First-principles data

## TaN [P-6m2], dissolved Cr, rich limits set by the pure elements or spontaneous vacancies, ignoring other compounds
RPBE on r²SCAN geometries results
remark: not checked against measurements
equilibrium interstitial diffusion activation energy Q in the Ta-rich limit, measured from its lowest-energy site: 9.65 eV
equilibrium interstitial diffusion activation energy Q in the N-rich limit, measured from its lowest-energy site: 11.54 eV